Simulation summary

Task: estimate the r2SCAN result for Hf4IrCu [Cmmm].
Answer: plasma frequency ω$_{p}$ 3.29 eV, rms band velocity at the Fermi level 4.17 ×10⁵ m/s, ρ$_{0λ}$ product 20.2 ×10⁻¹⁶ Ω m², minimum plasma energy ħω_p 3.17 eV, max. plasma freq. 3.44 eV and ρλ along the most favorable axis 18.3 ×10⁻¹⁶ Ω m²

Q: What does r2SCAN+rVV10 give for Rb3LaBi2S6 [C2/m]?
A: The 46 component of the elastic stiffness tensor in Voigt notation is 12.3 GPa.

Q: What does r2SCAN+rVV10 give for diphosphorus trisulfide (P$_{2}$S$_{3}$) [P2$_{1}$/c, No. 14]?
A: The slope of E$_{g}$ versus pressure is -121 meV/GPa, the calculated band-gap deformation potential dE_g/d ln V is 1.64 eV, the calculated hydrostatic deformation potential of the lowest direct gap (dE/d ln V) is 0.38 eV and the inverse volume compressibility is 13.6 GPa.

Q: What does r2SCAN give for Mg4Pd5Sb4 [R3m]?
A: The density of states at the Fermi level with spin-orbit coupling is 0.37 per eV per atom.